Computed values

PBE+D3(BJ) gives a 2D sheet of MoSSe in P-3m1 (4-layer-thick film) an electron affinity of 3.81 eV.
PBEsol gives MnFePt6 in Fm-3m (remark: not the ground state) a density of 18.41 g/cm³, a mean distance to the nearest neighbour of 2.734 Å, a lattice constant a of 7.732 Å and a mean distance from Pt to its 12 nearest neighbours of 2.734 Å.
WC gives a neutral beryllium vacancy (V_{Be}) in Be4CuCd in F-43m (24 atoms per supercell, pure elements as reference) (remark: doubtful: it includes the strain energy of another functional's geometry) a defect formation energy of 0.96 eV.
PBEsol predicts that a (11-20)-oriented surface of TaMoC2 in P-6m2 (d_slab = 7.4 Å) has a work function of 4.22 eV.
PBEsol gives a (010)-oriented surface of WMo in Cmme (d_slab = 6.7 Å) a surface energy of 3.40 J/m2.
PBE gives a neutral oxygen vacancy (V_{O}) (next to 1 Hf and 2 Ru) in HfRu2IrO8 in Pmmm (24 atoms per supercell, pure elements as reference) a defect formation energy of 3.72 eV.
TPSS gives the (100) surface of Cd5Se4Te in I-4m2 (8.9 Å film) an ionization energy of 5.53 eV.
PBEsol gives aluminum at the magnesium position (Al_{Mg}) in MgYTl in P-62m (dopant: Al, 16.7%) a density of states within about 0.4 eV of the Fermi level of 0.413 states/eV per atom.
LDA predicts that a sheet of MoTe4Br in P-1 (1 layer) has a mean electron mass of 0.33 m_e.
MACE-MPA-0 (machine-learned potential) gives a neutral indium interstitial (In_{i}) in In5P2As3 in Imm2 (30 atoms per supercell, pure elements as reference) a defect formation energy of 2.28 eV.
PBE+D3(BJ) gives a 2D sheet of LaYO2I2 in Imma (1 layer thick) an ionization energy of 6.34 eV.
PBEsol+D3(BJ) predicts that a 2D sheet of gallium(II) sulfide in R-3m (1 layer thick) has a cleavage energy of 0.44 J/m2.